Calculated properties

Compound & Symmetry & System & Functional & Result & expt. \\
\hline
KSn2I4Br & Cmcm & neutral Sn vacancy (V_{Sn}) & r2SCAN meta-GGA & change of the net moment by a vacancy 0.00 μB & - \\
LiNbO3-type lithium metatantalate & - & - & r2SCAN+rVV10, without spin-orbit coupling, over all directions & mean electron mass 1.37 m_e & - \\
Mg2ZnTe3O12 & P2/c & - & HSE06 hybrid DFT & calculated band gap with spin-orbit coupling 3.48 eV; density 5.75 g/cm³; energy above competing phases 2 meV/atom & - \\
SrSc4InON2 & Cmcm & - & r2SCAN meta-GGA & density 4.55 g/cm³; energy above competing phases 101 meV/atom; cohesive energy 5.44 eV/atom; states at Fermi level 0.33 per eV per atom & - \\
KSr4P2I3 & R-3m & - & r2SCAN meta-GGA & volume 36.2 Å³/atom & - \\
KY2AuO5 & P4/mbm & - & r2SCAN meta-GGA & density 6.55 g/cm³; energy above competing phases 53 meV/atom; cohesive energy 5.45 eV/atom & - \\
Li2Mg3W5N10 & Cmcm & - & r2SCAN meta-GGA & volume 9.6 Å³/atom & - \\
Pd4Be3Si & Fd-3m & - & r2SCAN meta-GGA & energy of formation -0.51 eV/atom & - \\
K4Ta2Se9 & P-1 & - & r2SCAN0 & net moment 0.00 μB/atom & - \\
RbKSi2 & P23 & - & r2SCAN meta-GGA & energy of formation -0.13 eV/atom & - \\
Mg2TiO4 (dimagnesium titanate) & Imma & - & HSE06 hybrid DFT & calculated least direct gap 5.23 eV; density 3.57 g/cm³; energy above competing phases 25 meV/atom & Mg2TiO4 (Fd-3m): density 3.53 g/cm³ (298 K) \\
RaCu2O4 & P4/mnc & - & r2SCAN+U & net moment 0.00 μB/atom & - \\
(2 0 1)-oriented Hf3BO surface & Pnma & - & r2SCAN meta-GGA & surface energy 2.31 J/m2 & - \\
ScGeH3CO3 & R-3 & - & HSE06 hybrid DFT & calculated band gap 5.59 eV & - \\
Tl2HfO3 & Pnma & - & r2SCAN meta-GGA & density 8.06 g/cm³; energy above competing phases 52 meV/atom; cohesive energy 5.36 eV/atom & - \\
PbVO3(OH) & Pc & (0 2 1)-oriented surface & r2SCAN+rVV10 & surface energy 0.44 J/m2 & - \\